Calculated properties

When the band of the antisymmetric C-H stretch of CH3 bonded to N (the 3rd highest in wavenumber of 3 such; one mode per cell) at the reacting site before the step O-H* + (O)2Hf(NEtMe)2* → (O)3Hf(NEtMe)* + HNEtMe (earlier: Hf(NEtMe)4 binds at O-H and loses NEtMe as HNEtMe, then the grafted group loses NEtMe as HNEtMe to another O-H) on amorphous SiO2 slab bearing 4.1 OH per square nanometer of surface (1.5 nm² cell) is calculated with r2SCAN+rVV10 (remark: one small patch, and a learned potential made the glass), the mean length of the stretching bonds is 1.100 Å and the Cartesian force constant between the bond's two atoms (along the bond) is 27.6 eV/Å².
When the band of the Si-N stretch of NH2 bonded to Si (mixed with the bend of NH bonded to two Si; motion of the slab's own bonds; 2 modes per cell) at the reacting site after the step N-HfCl3* + NH3 → N-HfCl2(NH2)* + HCl (earlier: HfCl4 binds at N-H and loses Cl as HCl) on β-Si3N4(0001) with 6.0 NH2 and 6.0 NH per nm² (1.5 nm² cell) is calculated with r2SCAN+rVV10 (remark: the product may have lower forms), the mean length of the stretching bonds is 1.738 Å, the Cartesian force constant between the bond's two atoms (along the bond) is 18.5 eV/Å² and the share of the named motion in the band is 34 %.